First-principles data

Ti3FeIrGa3 (P-6) was studied in SevenNet-l3i5 (machine-learned potential), where its shear modulus (Hill average) equals 24.90 GPa, its Young's modulus (Hill average) equals 69.90 GPa, its highest zone-centre vibration of the computed cell equals 270.6 cm⁻¹, its energy of mixing from Ti3Ir2Ga3 and Ti3Fe2Ga3 in the P-62m structure equals -6.684 meV/atom, its Poisson's ratio (Hill average) equals 0.404 and its longitudinal speed of sound in a polycrystal equals 4.287 km/s.
Within SOGGA, monoclinic Rb4HClBr2 (P2/m, #10) (uniaxial strain ∥ [001]: -3%) is found to have a lowest optical phonon at the zone centre (negative if imaginary) of 32.78 cm⁻¹.